## PbMg (R-3m, #166)
LDA results
electronic DOS g(E_F): 0.300 states/eV per atom
Fermi velocity averaged over the Fermi surface: 12.44 10⁵ m/s

## Ag(110) surface, t_film = 7.2 Å
SCC-DFTB (tight binding) results
electronic DOS g(E_F): 0.312 states/eV per atom

## NiCo3Si4 (R3, #146)
PBE results
unit cell dimension a: 6.274 Å
cell parameter along the c axis: 7.724 Å

## zinc-blende BiGa(110) surface, t_film = 9.1 Å
WC results
ionization energy: 3.91 eV

## Hf2ZrTiO8 (P-42m), Ta substituting for Zr, 1 in 4
PBE results
net spin magnetic moment per cell: 1 μ_B
largest atomic spin magnetic moment: 0.414 μ_B

## rock-salt NaF(001) surface (Fm-3m, #225), t_film = 11.7 Å
PBE results
electron affinity χ: 1.15 eV

## AlGa4Sb5(100) surface (Imm2, #44), t_film = 8.7 Å
PBEsol results
calculated minimum direct band gap: 0.563 eV
experiment: Al0.2Ga0.8Sb (alloy, F-43m): band gap = 0.94 eV (300 K, cast ingot, p-type 8.6e17 to 2.8e18 cm-3, optical)

## AlGaSr(11-20) surface (P-6m2, #187), t_film = 6.6 Å
PBEsol results
γ_surf: 1.04 J m-2

## Nb2Ta2HfC5 (Cm, #8)
r²SCAN results
unit cell dimension a: 5.520 Å
length of lattice vector b: 3.187 Å
cell parameter along the c axis: 13.11 Å

## CrTe, thin (10-10)-oriented layer, about 10 Å thick, with sulfur in place of the outermost tellurium
PBEsol results
magnetic moment: 1.91 μB per atom

## PtTe (R-3m, #166), Pt-site Ga (Ga_Pt), 1/14 substitution
PET-OMat-S (machine-learned potential) results
energy of substitution: 0.69 eV

## ZrBaTe6 (Amm2, #38), atomically thin sheet, 1-layer
PBE+D3(BJ) results
cleavage energy: 0.54 J m-2

## ZrHf3O8 (P-4m2, #115), neutral vacancy on the Hf sublattice (V_Hf) (site 2 of 2), 48-atom supercell
LDA results
calculated widest DOS gap near the Fermi level E_F: 3.558 eV
calculated HOMO-LUMO energy gap ΔE_HL: 0.025 eV

## TaHf4S6Te4 (P-3m1, #164)
rVV10 results
DOS within ~0.4 eV of E_F: 0.375 states/eV per atom

## β-ZrSi(001) surface, t_film = 13.2 Å
PBE results
DOS within ~0.2 eV of E_F: 0.366 states/eV per atom

## chalcopyrite CuInS2 (I-42d), (110) surface, 5.8 Å film
LDA results
remark: doubtful: it includes the strain energy of another functional's geometry
γ_surf: 0.71 J m-2

## CaZn2Sb2, (10-11) film, about 14 Å thick, with Sn for the outermost Zn
r²SCAN results
ionization energy: 3.90 eV

## NbSe2 (P6_3/mmc, #194)
PBE results
DOS within ~0.2 eV of E_F: 0.904 states/eV per atom

## Ga4TeSeS2, atomically thin sheet
r²SCAN results
mean 2D Young's modulus: 76.19 N/m

## ZnCdO2 (P3m1, #156), O-site F (F_O) (next to 4 Zn), 1/16 substitution
PBEsol results
energy of substitution: -0.82 eV

## B2 AlNi
PET-OMat-S (machine-learned potential) results
longitudinal sound velocity v_l (polycrystalline): 6.571 km s⁻¹
speed of sound (shear waves, polycrystal): 3.523 km s⁻¹
elastic Debye temperature θ_D: 511.4 K

## B2NP (R3m), neutral P vacancy, 28-atom cell
WC results
calculated HOMO-LUMO energy gap ΔE_HL: 0.527 eV

## Suzuki-type MgLi6Cl8 (Fm-3m, #225), neutral vacancy on the Cl sublattice (V_Cl) (5-fold site), supercell size: 30 atoms, reference: pure elements
MACE-MPA-0 (machine-learned potential) results
defect formation energy: 3.27 eV

## monoclinic WZnO4, Zn-site Al (Al_Zn), 1/4 substitution
PBEsol results
unit cell dimension a: 4.604 Å
length of lattice vector b: 5.650 Å
cell parameter along the c axis: 4.932 Å
average bond length at the dopant site (6 nearest neighbors): 1.947 Å
relative change in mean atomic volume: -2.490 %